DFT results

1. a Si dangling bond (backed by three O) near the interface of SiO2 on Si(001) under 1.5% biaxial tension, 3.6 Å into the amorphous SiO2 from interface 2: HSE06 (remark: one site in one model; one charge is only metastable; this method missed its lab check) defect level (+1/0) above EV of silicon -0.01 eV, depth of the (+1/0) transition level below the Si conduction band edge 0.89 eV, (+1/0) charge transition level above the VBM of amorphous SiO2 4.03 eV, (+1/0) charge transition level below the CBM of amorphous SiO2 3.44 eV, defect level (0/-1) above EV of silicon 1.74 eV, depth of the (0/-1) transition level below the Si conduction band edge -0.87 eV
2. O vacancy near the interface of La-doped HfO2/SiO2 on Si(001), 0.2 Å into the amorphous HfO2 from interface 2, the first interface of SiO2 with HfO2: r²SCAN (remark: one site in one model; one charge is only metastable; includes a wider rearrangement of the stack; a lower structure may be missing; the same calculation in HSE06 missed its lab check) defect level (+2/+1) above EV of silicon 1.91 eV, defect level (+2/0) above EV of silicon 1.18 eV